r2SCAN with HSE06 band edges predicts that Fe on Tb's site in TbBi2O4Br (P4/mmm) has an unpaired electron count excluding 4f shells at charge +1 of 4, an unpaired electron count excluding 4f shells at charge 0 of 5 and an unpaired electron count excluding 4f shells at charge -1 of 4.
r2SCAN with HSE06 band edges predicts that a Ga-on-Nd antisite ($\mathrm{Ga_{Nd}}$) in BaGaNdO$_{4}$ (P2$_{1}$2$_{1}$2$_{1}$) has an unpaired electron count excluding 4f shells at charge +3 of 1, an unpaired electron count excluding 4f shells at charge +2 of 0.00, an unpaired electron count excluding 4f shells at charge +1 of 1, an unpaired electron count excluding 4f shells at charge 0 of 0.00 and an unpaired electron count excluding 4f shells at charge -2 of 0.00.
r2SCAN+rVV10 with HSE06 band edges predicts that Nd on In's site in Ba4In2Te2Se5 (P4/mbm) (remark: further charges may be stable) has an unpaired electron count excluding 4f shells at charge +1 of 1 and an unpaired electron count excluding 4f shells at charge 0 of 0.00.
r2SCAN with HSE06 band edges predicts that Mg on Pr's site in PrInO3 (Pnma) has an unpaired electron count excluding 4f shells at charge +1 of 0.00, an unpaired electron count excluding 4f shells at charge 0 of 1 and an unpaired electron count excluding 4f shells at charge -1 of 0.00.
r2SCAN+rVV10 with HSE06 band edges gives a Pr-for-Zn substitution ($\mathrm{Pr_{Zn}}$) in ordered Mg$_{0.5}$Zn$_{0.5}$Se (Pmn2$_{1}$) an unpaired electron count excluding 4f shells at charge +1 of 0.00, an unpaired electron count excluding 4f shells at charge 0 of 1 and an unpaired electron count excluding 4f shells at charge -1 of 0.00.
r2SCAN with HSE06 band edges gives a Ho-for-Sr substitution ($\mathrm{Ho_{Sr}}$) in O$_{8}$P$_{2}$SrZr (P$\bar{1}$) (remark: further charges may be stable) an unpaired electron count excluding 4f shells at charge +1 of 0.00 and an unpaired electron count excluding 4f shells at charge 0 of 1.
r2SCAN with HSE06 band edges predicts that a Ta-on-Tb antisite ($\mathrm{Ta_{Tb}}$) in O$_{4}$TaTb (C2/c) (remark: further charges may be stable) has an unpaired electron count excluding 4f shells at charge +2 of 0.00 and an unpaired electron count excluding 4f shells at charge +1 of 1.
r2SCAN with HSE06 band edges gives a native Tm interstitial ($\mathrm{Tm_{i}}$) in B$_{5}$O$_{12}$Tm$_{3}$ (Pmna) an unpaired electron count excluding 4f shells at charge +3 of 0.00, an unpaired electron count excluding 4f shells at charge +2 of 1, an unpaired electron count excluding 4f shells at charge +1 of 2, an unpaired electron count excluding 4f shells at charge 0 of 3 and an unpaired electron count excluding 4f shells at charge -1 of 2.
r2SCAN with HSE06 band edges gives Pr on Na's site in NaYRuH6 (F-43m) (remark: further charges may be stable) an unpaired electron count excluding 4f shells at charge +2 of 0.00 and an unpaired electron count excluding 4f shells at charge +1 of 1.
r2SCAN+rVV10 with HSE06 band edges gives a Ho-for-In substitution ($\mathrm{Ho_{In}}$) in In$_{2}$Se$_{3}$TeZn (P1) (on the 1a site, fractional coordinates 0.26, 0.77, 0.51) an unpaired electron count excluding 4f shells at charge +1 of 1 and an unpaired electron count excluding 4f shells at charge 0 of 0.00.
r2SCAN with HSE06 band edges gives a Nd-for-Na substitution ($\mathrm{Nd_{Na}}$) in K$_{5}$Mo$_{4}$Na$_{3}$O$_{16}$ (P1) (on the 1a site, fractional coordinates 0.72, 0.38, 0.59) (remark: further charges may be stable) an unpaired electron count excluding 4f shells at charge +2 of 0.00, an unpaired electron count excluding 4f shells at charge +1 of 1 and an unpaired electron count excluding 4f shells at charge 0 of 2.
r2SCAN+rVV10 with HSE06 band edges gives Cs on the Er site (Cs_Er) in orthorhombic CsErZnSe3 (Cmcm) (remark: further charges may be stable) an unpaired electron count excluding 4f shells at charge 0 of 0.00, an unpaired electron count excluding 4f shells at charge -1 of 1 and an unpaired electron count excluding 4f shells at charge -2 of 0.00.
r2SCAN+rVV10 with HSE06 band edges gives a Sr-on-Tb antisite ($\mathrm{Sr_{Tb}}$) in AlSe$_{5}$Sr$_{2}$Tb (Cmc2$_{1}$) (remark: further charges may be stable) an unpaired electron count excluding 4f shells at charge 0 of 1 and an unpaired electron count excluding 4f shells at charge -1 of 0.00.
r2SCAN with HSE06 band edges gives a Gd-for-Ca substitution ($\mathrm{Gd_{Ca}}$) in rhombohedral Ca$_{3}$O$_{5}$Si (R3m) (9b site (0.15, 0.85, 0)) (remark: further charges may be stable; The perfect crystal gains by a distortion that a defect or a carrier set off in another calculation, so it is probably unstable at 0 K, and these numbers are for the undistorted form) an unpaired electron count excluding 4f shells at charge +1 of 0.00 and an unpaired electron count excluding 4f shells at charge 0 of 1.
r2SCAN with HSE06 band edges gives a Pm-for-Sr substitution ($\mathrm{Pm_{Sr}}$) in GaO$_{5}$SrTa (C2/c) (remark: further charges may be stable) an unpaired electron count excluding 4f shells at charge +1 of 0.00 and an unpaired electron count excluding 4f shells at charge 0 of 1.
r2SCAN+rVV10 with HSE06 band edges gives a Mg-for-Tm substitution ($\mathrm{Mg_{Tm}}$) in IOTm (P4/nmm) (remark: further charges may be stable) an unpaired electron count excluding 4f shells at charge 0 of 1 and an unpaired electron count excluding 4f shells at charge -1 of 0.00.
r2SCAN with HSE06 band edges predicts that a Bi-on-Dy antisite ($\mathrm{Bi_{Dy}}$) in Bi$_{2}$DyIO$_{4}$ (P4/mmm) (remark: further charges may be stable) has an unpaired electron count excluding 4f shells at charge +2 of 0.00, an unpaired electron count excluding 4f shells at charge +1 of 1 and an unpaired electron count excluding 4f shells at charge 0 of 0.00.
r2SCAN with HSE06 band edges gives Er at the Pd position in tetragonal PdB2O4 (I-42d, #122) (at (0, 0, 0), Wyckoff 4a) (remark: further charges may be stable) an unpaired electron count excluding 4f shells at charge +1 of 0.00 and an unpaired electron count excluding 4f shells at charge 0 of 1.
r2SCAN+rVV10 with HSE06 band edges gives a Gd-for-Cs substitution ($\mathrm{Gd_{Cs}}$) in Al$_{2}$Cs$_{3}$Sb$_{3}$ (P2$_{1}$/m) (Wyck. 2e, frac. coords [0.96, 0.25, 0.6]) an unpaired electron count excluding 4f shells at charge +2 of 0.00, an unpaired electron count excluding 4f shells at charge +1 of 1 and an unpaired electron count excluding 4f shells at charge 0 of 0.00.
r2SCAN with HSE06 band edges gives a Ho substitutional on Na in Na2Ba2UO2S4 (P-1, No. 2) (remark: further charges may be stable) an unpaired electron count excluding 4f shells at charge +2 of 0.00 and an unpaired electron count excluding 4f shells at charge +1 of 1.
r2SCAN with HSE06 band edges gives a Dy-for-Ca substitution ($\mathrm{Dy_{Ca}}$) in Ca$_{9}$CdO$_{10}$ (C2/m) (Wyckoff site 4h, x = 0, y = 0.3, z = 0.5) (remark: further charges may be stable) an unpaired electron count excluding 4f shells at charge +1 of 0.00 and an unpaired electron count excluding 4f shells at charge 0 of 1.
r2SCAN with HSE06 band edges gives Cu on Ho's site in HoCuS2 (Pnma) (remark: further charges may be stable) an unpaired electron count excluding 4f shells at charge -1 of 1 and an unpaired electron count excluding 4f shells at charge -2 of 0.00.
r2SCAN+rVV10 with HSE06 band edges gives a Tm-for-Ba substitution ($\mathrm{Tm_{Ba}}$) in Ba$_{2}$Se$_{4}$Si (P2$_{1}$/m) (Wyck. 2e, frac. coords [0.21, 0.25, 0.04]) an unpaired electron count excluding 4f shells at charge +1 of 0.00, an unpaired electron count excluding 4f shells at charge 0 of 1, an unpaired electron count excluding 4f shells at charge -1 of 0.00 and an unpaired electron count excluding 4f shells at charge -3 of 0.00.
r2SCAN+rVV10 with HSE06 band edges predicts that a Dy-for-Mg substitution ($\mathrm{Dy_{Mg}}$) in ordered MgTe$_{0.5}$S$_{0.5}$ (P3m1) (on the 1a site, fractional coordinates 0, 0, 0) (remark: further charges may be stable) has an unpaired electron count excluding 4f shells at charge +1 of 0.00 and an unpaired electron count excluding 4f shells at charge 0 of 1.